crystal	symmetry	case	method	remark	result
the gas-phase dissociative electron attachment e⁻ + SiH(OEt) → SiH + OEt⁻	-	-	B2GP-PLYP-D3(BJ)//ωB97X-D3(BJ)	not checked against measurements	thermochemical threshold energy at 0 K 3.03 eV
Rh3Si4	No. 62	-	optB88-vdW//rev-vdW-DF2	not checked against measurements	harmonic free energy of formation at 200 °C -0.607 eV/atom; harmonic free energy of formation at 300 °C -0.607 eV/atom; harmonic free energy of formation at 400 °C -0.607 eV/atom
hexafluorobutadiene adsorbed on Mo(110), with half a layer of O in threefold hollows (2×1)	-	coverage 0.89 × 10¹⁴ cm⁻², molecular state	r²SCAN+rVV10	not checked against measurements; a bond of the surface opens	adsorption energy (negative if bound) -1.26 eV
bare GaN(10-10)	-	etch step CF4(g) → CF3 (on 1 Ga and 1 N) + F (on 1 Ga) (CF4 breaking its C-F bond), 0.99 nm² cell	r²SCAN+rVV10	-	calculated gap of the thin slab with its surface states (before the step) 1.91 eV; calculated gap of the thin slab with its surface states (at the transition state) 1.40 eV; calculated gap of the thin slab with its surface states (with the products adsorbed) 1.96 eV
monoclinic (P21/c) HfO2	-	clamped to the polar phase's (111) plane at 0% biaxial strain, in its own lowest orientation	HSE06 on r²SCAN+rVV10 geometries	not checked against measurements; the monoclinic phase is strongly distorted	calculated band gap 6.3 eV
GaInO4Zn	No. 10	Fe-for-Ga substitution, ordered cation arrangement, most stable geometry at each charge q	HSE06 hybrid DFT	the supercell may bias an open shell's anisotropy; not checked against measurements	change in formation energy at a hydrostatic volume change of -1.5% (charge +1, Fermi level at the valence band top) 9 meV; change in formation energy at a hydrostatic volume change of +1.5% (charge +1, Fermi level at the valence band top) -10 meV; change in formation energy at -2% biaxial strain in the (001) plane (charge +1, Fermi level at the valence band top) 6 meV; change in formation energy at +2% biaxial strain in the (001) plane (charge +1, Fermi level at the valence band top) -15 meV; change in formation energy at -1% strain under uniaxial stress along [100] (charge +1, Fermi level at the valence band top) 15 meV; change in formation energy at +1% strain under uniaxial stress along [100] (charge +1, Fermi level at the valence band top) -16 meV
4H-CSi	-	Co-for-Si substitution, hexagonal Si site, spin moment 3 μB in charge state 0 and 4 μB in charge state -1, metastable in charge state 0	HSE06 hybrid DFT	the spin is unsure; such values missed their lab check	relaxation energy (charge 0, from the geometry of charge -1) 0.27 eV; Huang Rhys factor (charge 0, from the geometry of charge -1) 4.0; effective phonon energy (charge 0, along the 0/-1 configuration coordinate) 56 meV; relaxation energy (charge -1, from the geometry of charge 0) 0.29 eV; Huang Rhys factor (charge -1, from the geometry of charge 0) 4.0; effective phonon energy (charge -1, along the 0/-1 configuration coordinate) 60 meV
gas-phase ion-pair formation e⁻ + SiH3(SiMe3) → SiH2(SiMe3)⁺ + H⁻ + e⁻	-	-	ωB97M-V//ωB97X-D3(BJ)	not checked against measurements	thermochemical threshold energy at 0 K 9.94 eV
polar orthorhombic (Pca21) Hf0.5Zr0.5O2 with Y on 6.25% of the cation sites and compensating vacancies on 1.56% of the O sites	-	(001) film at -2% biaxial strain, one quasi-random Hf15Zr15Y2O63 cell	r²SCAN+rVV10	-	volume per cation site 32.96 Å³; mean polar displacement of the anions from their fluorite sites 0.284 Å; mean in-plane stress (positive if tensile) -9.7 GPa
monoclinic Ga2O3	-	defect pair of a C-for-O substitution and a F-for-O substitution, charge 0, spin 1/2, on the O site with 3 Ga at a mean 1.91 Å and the O site with 3 Ga at a mean 1.87 Å, about C1 symmetry, nucleus: Ga with 1 C at 1.87 Å and 3 O at 1.87 to 1.90 Å, 1.87 Å from the atom with the most spin	HSE06 hybrid DFT	this charge is never the stable one; the isotropic part lacks core polarization	principal ⁶⁹Ga hyperfine value (smallest in size) -171 MHz; principal ⁶⁹Ga hyperfine value (middle in size) -189 MHz; principal ⁶⁹Ga hyperfine value (largest in size) -194 MHz
α-quartz SiO2(0001) with 9.7 geminal silanols per nm²	-	C atom (in C12H33HfN4; bonded to 3 H and N; 1.6 Å above the adsorbate-free surface's top heavy atom; one of 2 alike) of reacted Hf(NEtMe)4 (turned into C12H33HfN4 (with H from the slab, on O)), coverage 0.70 per nm²	HSE06 ΔSCF on r²SCAN+rVV10 geometries	its lab check passed, but had no case like this; other products may be lower	core-level C 1s binding energy (from the vacuum level of the adsorbate-free surface, calibrated to one measured line) 290.17 eV
Sn adatom on freestanding O-doped divacancy graphene with 4 O atoms substituted at the vacancy edge	-	TS for passing through the sheet	r²SCAN+rVV10	-	distance from the sheet's mid-plane 0.02 Å; Bader charge of Sn 1.30 e; Hirshfeld moment of Sn 0.00 μB; net spin moment 0 μB; shortest Sn-O distance 2.12 Å; shortest Sn-C distance 2.14 Å
GeH2 + CF3 dissociation channel of the isolated GeH2(CF3) molecule	-	-	r²SCAN-D4//ωB97X-D3(BJ)	not checked against measurements	bond dissociation energy at 0 K 2.13 eV
vapor-phase elimination of atomic Cl from CH2ClBr to give CH2Br	-	-	B2GP-PLYP-D3(BJ)//ωB97X-D3(BJ)	not checked against measurements	bond dissociation energy at 0 K 3.29 eV
gas-phase reaction NH3 + Si(OH)3(Si(OH)3) → SiH(OH)3 + Si(OH)3(NH2)	-	second reactant: a molecular model of an oxygen vacancy, which is an Si-Si bond; surface modeled: silica	PW6B95-D3(BJ)//ωB97X-D3(BJ)	not checked against measurements	reaction enthalpy at 298 K -87.4 kJ/mol
a-Al2O3 with an OH site density of 7.2 sites/nm²	-	reaction O-H* + MoCl5 → O-MoCl4* + HCl at a full inhibitor layer of acetic acid (bound by AcOH + OH* → C2H3O2* + H2O; 5.4 per nm²), less one molecule per cell,, simulation cell cross-section 1.11 nm²	r²SCAN+rVV10	a surface atom is drawn up, over an unknown barrier; one patch of a glass that a learned potential made; the reference layer relaxed to a lower form; the slab has a lower form	Bader charge of the reacting O atom at the transition state -1.13 e; Bader charge of the reacting H atom at the transition state 0.50 e; Bader charge of the reacting Mo atom at the transition state 2.22 e; Bader charge of the reacting Cl atom at the transition state -0.53 e
freestanding (100)-oriented HfO2 thin film 6 cation layers thick, cut from the ferroelectric orthorhombic Pca2_1 phase	-	clean 1×2 slab, polar direction c, 1 V_O and 2 substitutional Gd on Hf sites per 51 Å² cell, dopants in cation layer 1 (surface)	r²SCAN on r²SCAN+rVV10 geometries	not checked against measurements; the doped film is only metastable	solution energy (taking up bixbyite Gd2O3 and giving off monoclinic HfO2) 0.062 eV per Gd; change on doping in the vacuum-level step (face near the dopants minus far face) -1.01 eV
neutral Cl atom interacting with a neutral Ta atom in vacuum	-	pair energy minus the sum of the isolated-atom energies, lowest state found	scalar-relativistic MP2	not checked against measurements; lacks spin-orbit coupling, which matters here	interaction energy (1 Å apart) 127.8 eV; interaction energy (1.1 Å apart) 82.47 eV; interaction energy (1.2 Å apart) 52.74 eV; interaction energy (1.3 Å apart) 32.46 eV; interaction energy (1.4 Å apart) 19.33 eV; interaction energy (1.5 Å apart) 10.65 eV
Cs (single atom) / free-standing pristine hexagonal SiO2 bilayer	-	-	rev-vdW-DF2 on r²SCAN+rVV10 geometries	the same calculation in r2SCAN+rVV10 missed its lab check	binding energy (at its deepest site, against the free atom, positive if bound) 0.85 eV; energy relative to the free atom (at the transition state for passing through) 2.08 eV
ordered Si0.5Ge0.5	No. 216	knocked-on silicon atom, [-1 -0.72 0.65] recoil in a 144-atom cell at 0 K, 4-fold Ge coordination, launched 11° from the vector to a bonded neighbour, initial line of flight passing 0.5 Å from the Ge atom 2.4 Å ahead	r²SCAN molecular dynamics	-	greatest kinetic energy of any other atom (after a recoil of 6.91 eV) 3.3 eV; greatest kinetic energy of any other atom (after a recoil of 8.29 eV) 4.1 eV; greatest kinetic energy of any other atom (after a recoil of 9.95 eV) 5.0 eV; greatest kinetic energy of any other atom (after a recoil of 11.9 eV) 6.1 eV; greatest kinetic energy of any other atom (after a recoil of 14.3 eV) 7.5 eV; greatest kinetic energy of any other atom (after a recoil of 17.2 eV) 9.3 eV
amorphous phase of In-Ga-Zn-O with 1:3:2 cation stoichiometry	-	96 O atoms, sample 7, generated by quenching, no defect introduced	r2SCAN meta-GGA	such values missed their lab check; a learned potential made the glass	mean size of the quadrupole coupling C_Q of ¹⁷O (over all) 4.27 MHz; mean size of the quadrupole coupling C_Q of ¹⁷O (over the 70 bonded to 3 metals) 4.94 MHz; mean size of the quadrupole coupling C_Q of ¹⁷O (over the 25 bonded to 4 metals) 2.34 MHz
adlayer of COD on Ir(211)	-	1.09 nm² cell, cod: 1,5-cyclooctadiene	rev-vdW-DF2	a forced packing, past saturation	work function (3.7 per nm²) 4.27 eV; mean Bader charge per adsorbate (3.7 per nm²) -0.13 e
B2Hf	No. 191	Cu_i migration	HSE06 on r²SCAN geometries	not checked against measurements; a hybrid on so coarse a k-mesh is unreliable in a metal	migration barrier (within the (001) plane) 2.80 eV
cleavage of the Si–Si bond in the Si cluster model SiH2F-SiH3 by aqueous F⁻	-	associative attack at 1 molar etchant, with 3 more water molecules included explicitly	ωB97M-V/SMD//B3LYP-D4	this method missed its lab check	Gibbs energy of the product complex relative to the separated reactants (25 °C) -108.6 kJ/mol